Formula, Space group, Case, Method, Remark, Result
"the aqueous conversion of [La(C2H3O2)(H2O)8]²⁺ (tricapped trigonal prismatic, singlet, ligand bound by 1 carboxyl O) to [La(C2H3O2)(H2O)7]²⁺ (tricapped trigonal prismatic, singlet, ligand bound by 2 carboxyl O)", -, "balanced by liquid water; ligand, in any protonation state: acetate", r2SCAN-D4/SMD//B3LYP-D4 with no outer waters, not checked against measurements, standard Gibbs free energy change at 25 °C -3.6 kJ mol⁻¹
CHC* + O* → C2* + OH* on Rh(211), -, -, harmonic transition-state theory on RPBE//rev-vdW-DF2, -, "log10 of the forward rate constant in site⁻¹ s⁻¹ at 200 °C and unit coverages -8.6; log10 of the forward rate constant in site⁻¹ s⁻¹ at 300 °C and unit coverages -4.8; log10 of the forward rate constant in site⁻¹ s⁻¹ at 400 °C and unit coverages -2.1; log10 of the reverse rate constant in s⁻¹ at 300 °C, per site at unit coverages -2.2"
OH-terminated α-Al2O3(0001) with 15.3 bridging OH nm⁻², -, "band of the symmetric C-H stretch of CH3 bonded to Si (3 modes per cell) at the reacting site after the step O-H* + SiMe3Cl → O-SiMe3* + HCl, slab model with a cell area of 1.4 nm²", HSE06-D3(BJ), the product may have lower forms, bond length averaged over the stretching bonds 1.094 Å
Cu2O(100) with 5.6 bridging OH per nm² (a model of copper's native oxide), -, "reaction [C2H3O2]* + Hf(NMe2)4 → NMe2* + [C2H3O2]Hf(NMe2)3* (Hf(NMe2)4 = tetrakis(dimethylamido)hafnium) at a full inhibitor layer of acetic acid (bound by AcOH + OH* → C2H3O2* + H2O; 5.6 per nm²), 1.43 nm² cell, gas at 10 Pa", transition-state theory on HSE06-D3(BJ)//r2SCAN+rVV10, "not checked against measurements; an unconfirmed saddle; in the adsorbed product the ligand only bridges to the surface; the product can fall back, so it assumes a further step that takes 1 s; with estimated vibrations", "common logarithm of the net per-site reaction rate in s⁻¹ at 150 °C, competition from other reactions ignored -22.5; common logarithm of the net per-site reaction rate in s⁻¹ at 250 °C, competition from other reactions ignored -22.0; common logarithm of the net per-site reaction rate in s⁻¹ at 350 °C, competition from other reactions ignored -21.6"
non-crystalline In–Ga–Zn oxide with [In]:[Ga]:[Zn] = 5:1:6, -, "O atom (bonded to 2 In and 2 Zn; 3.06 Å from the defect) at an O vacancy holding one H (charge +1; as H on metal; the missing O was bonded to 2 In and 2 Zn; nearest metals Zn at 2.0 Å, In at 2.3 Å, Zn at 2.4 Å, In at 2.5 Å and Zn at 2.9 Å)", LAK on r2SCAN geometries, such values missed their lab check; a learned potential made the glass, ¹⁷O QCC (C_Q) -3.02 MHz
CuCl2(001), -, "reaction Cu(CO)* + CO(g) → Cu(CO)2* at a top Cu atom (originally bonded to 4 Cl), 1.67 nm² cell", rev-vdW-DF2//r2SCAN+rVV10, "not checked against measurements; a lower magnetic state may exist; an electron also moves, which the equation doesn't show; its electronic state is in doubt", ligand-uptake reaction energy -0.25 eV
"Sb-doped 4H-SiC (P6₃mc, 1.56% of Si sites substituted, 7.6×10²⁰ cm⁻³)", -, "neutral dopant in a periodic supercell, hexagonal site with 4 C neighbors, undoped r2SCAN lattice parameters, 3m site symmetry, without SOC", r²SCAN, "the same calculation in HSE06 missed its lab check; another form is close in energy, and other methods may prefer it", calculated Δ(EC − EV) on doping for the host-like band edges -0.029 eV
rutile TiO2 supercell (8 formula units) with 1 Zn and 2 Sb substituting for Ti atoms, -, "lowest-energy ordering found, stress-free Imm2 structure", r2SCAN+rVV10, not checked against measurements, average bond length dav of Ti 1.950 Å; shortest Ti–ligand distance 1.826 Å; effective number of nearest neighbors around Ti 5.7; maximum displacement of titanium atoms from their ideal sites 0.18 Å; average bond length dav of Sb 1.979 Å; shortest Sb–ligand distance 1.951 Å
bare Ru(0001) as against amorphous HfO2 with 6.7 × 10¹⁴ OH/cm², -, "initial uptake of tetrakis(dimethylamido)hafnium after the inhibitor methoxytrimethylsilane (100 Pa; a full layer wherever it stays), precursor partial pressure 10 Pa", transition-state theory on optB88-vdW//r2SCAN+rVV10 (no better than guessing on published processes), "r2SCAN+rVV10 missed its lab check on sticking probabilities; first steps on ideal surfaces, not a film's selectivity; one patch of a glass that a learned potential made; the limits are for a further step that takes 1 s or no time; this approach missed its lab check on selectivity; uptake on HfO2 is rough; uptake on Ru(0001) is rough", "minimum log10 ratio of the uptake rate on Ru(0001) to that on HfO2 at 150 °C -9.6; minimum log10 ratio of the uptake rate on Ru(0001) to that on HfO2 at 250 °C -7.7; upper bound on log10 of the uptake-rate ratio, Ru(0001) to HfO2, at 150 °C 3.3; upper bound on log10 of the uptake-rate ratio, Ru(0001) to HfO2, at 250 °C 2.6"
reaction vtms* → Si(CH3)2(CHCH2)* + CH3* on Al-terminated θ-CuAl2(001), -, "vtms: vinyltrimethylsilane, SiC5H12", rev-vdW-DF2, this method missed its lab check, Ea from the adsorbed reactant 1.68 eV; transition-state energy relative to the gas-phase reactant 0.20 eV
the second intermediate in the aqueous cleavage of the Si-H bond of Si(NH2)3-H (a cluster model of hydrogen-rich nitride or polysilazane) by water, -, "3 further explicit waters, in pure water, associative path; at this point: adduct", B3LYP-D4/C-PCM, -, silicon–hydrogen separation along the bond to the leaving group 1.525 Å
surface step SiO(ads) → O(ads) + Si(ads) on Mo3Si(110) with Si termination, -, -, harmonic transition-state theory on RPBE//rev-vdW-DF2, -, "base-10 logarithm of the forward reaction rate constant in s⁻¹ at 200 °C 2.7; base-10 logarithm of the forward reaction rate constant in s⁻¹ at 300 °C 4.4; base-10 logarithm of the forward reaction rate constant in s⁻¹ at 400 °C 5.6; log10 of the reverse rate constant in s⁻¹ at 300 °C, per site at unit coverages 6.8; log10 of the fraction of gas-phase collisions with the surface that lead to reaction at 300 °C 0.0"
non-crystalline In–Ga–Zn oxide with [In]:[Ga]:[Zn] = 1:2:1, -, "H atom (neighbours Zn at 1.94 Å (which has 4 O); nearest O at 2.18 and 2.59 Å) with the most spin in its sphere at interstitial H (charge 0; as H on metal; nearest metals Zn at 1.9 Å, Ga at 2.7 Å, Ga at 3.0 Å, Ga at 3.2 Å and Zn at 3.4 Å)", LAK on r2SCAN geometries, a learned potential made the glass; the structure isn't a minimum in HSE06; this form is never the stable one in HSE06, one-third of the trace of the ¹H hyperfine tensor 1155 MHz; smallest-magnitude principal value of the ¹H hyperfine tensor 1153 MHz; ¹H hyperfine interaction along the principal axis of second-strongest coupling 1156 MHz; ¹H HFCC (largest-magnitude principal component) 1156 MHz
diamond-cubic Ge, -, "complex formed by a lattice vacancy and a lattice vacancy, at the measured lattice, charge -3, spin 1/2, about C1 symmetry, nucleus: Ge with 3 Ge at 2.49 to 2.53 Å, 4.29 Å from the atom with the most spin", r2SCAN on HSE06 geometries, "probably depends on the cell's size; sensitive to the k-mesh; rough, as it's sensitive to the k-mesh; the isotropic part lacks core polarization", ⁷³Ge Fermi contact hyperfine interaction 13.4 MHz; ⁷³Ge axial hyperfine parameter b (defined by A∥ = a + 2b) 0.63 MHz
the gas-phase dissociation TaO2Cl⁺ → TaO2 + Cl⁺, -, -, ωB97M-V//ωB97X-D3(BJ), not checked against measurements, dissociation energy at 0 K 7.15 eV
amorphous In-Ga-Zn oxide (In:Ga:Zn = 2:3:1), -, "O atom (bonded to 3 Ga at 1.80 to 1.94 Å), defect-free, quenched sample 2", LAK on r2SCAN geometries, such values missed their lab check; a learned potential made the glass, ¹⁷O QCC (C_Q) 4.79 MHz
"O-covered Mo(110) (0.50 ML, threefold sites, 2×1)", -, "Al atom (in CH3AlCl; bonded to C and Cl, and to 2 O of the surface) of reacted AlMe2Cl (split into CH3AlCl (on Mo and O) and CH3 (on Mo)), adsorbate coverage of 0.89 per nm²", PBEsol ΔSCF on r2SCAN+rVV10 geometries, "its lab check passed, but had no case like this; its calibration, in a metal, may not carry over; other products may be lower", "binding energy of the Al 2p3/2 photoemission line (zero at the Fermi level, calibrated using one measured line) 74.14 eV"
adsorbate-free monoclinic HfO2(-111) surface, -, "ordered monolayer of the carboxylic acid C11H5F17O2 (R-COOH → RCOO* + H*, R = 1H,1H,2H,2H-perfluorodecyl, H* on a surface anion)", r2SCAN+rVV10 on rev-vdW-DF2 geometries, this kind of calculation missed its lab check, "surface density that minimises the energy per molecule, of the two values 2.29 and 3.44 2.29 molecules/nm²"
the reaction CH3CH2CH2CH3* → CH3CH2CH2CH2* + H* on Al-terminated RuAl(100), -, -, RPBE//rev-vdW-DF2, not checked against measurements, reaction energy with each species adsorbed separately 0.25 eV
isolated system of one neutral potassium atom and one neutral titanium atom, -, "lowest-lying state found, central collision (b = 0), energy in the centre-of-mass frame", scalar-relativistic LDA, not checked against measurements, distance of closest approach r0 at E = 1 eV 1.949 Å; distance of closest approach r0 at E = 3 eV 1.759 Å; distance of closest approach r0 at E = 10 eV 1.508 Å; distance of closest approach r0 at E = 30 eV 1.246 Å; distance of closest approach r0 at E = 100 eV 0.941 Å; distance of closest approach r0 at E = 300 eV 0.712 Å
Li/B co-substituted wurtzite ZnO with cation-site fractions of 4.17% Li and 4.17% B, -, "fully relaxed Zn44Li2B2O48 supercell, one special quasi-random structure", r2SCAN+rVV10, -, mean Z* of O normal to the c axis -2.05 e; mean BEC of O along c -2.10 e
β-Si3N4(0001) with 6.0 OH and 6.0 NH per nm², -, "reaction N-H* + Ru(EtCp)(NC4H4) → N-Ru(EtCp)* + pyrrole (Ru(EtCp)(NC4H4) = (ethylcyclopentadienyl)(pyrrolyl)ruthenium), 1.50 nm² cell", optB88-vdW//r2SCAN+rVV10, not checked against measurements; other bonds change too; the slab has a lower form, "reaction energy before product desorption, relative to the separated reactants 0.02 eV; overall energy change of reaction from isolated reactants to isolated products 0.86 eV; energy of desorption of the volatile product 0.84 eV"
pseudomorphic Ir on Cu(111), -, -, r2SCAN+rVV10, this method missed its lab check on wetting; a stack has a lower form in a 2×2 cell, "layer 2 addition energy per atom, relative to the equilibrium bulk metal 0.75 eV; layer 3 addition energy per atom, relative to the equilibrium bulk metal 0.49 eV"
CeO2, #225, "C1 fluorite lattice, fully relaxed shear along [110] on the (001) plane", r²SCAN, this method missed its lab check; in r2SCAN an instability sets in before the peak, theoretical strength in shear τth (first local maximum of the Cauchy stress) 10.8 GPa; τ_ideal/G 0.197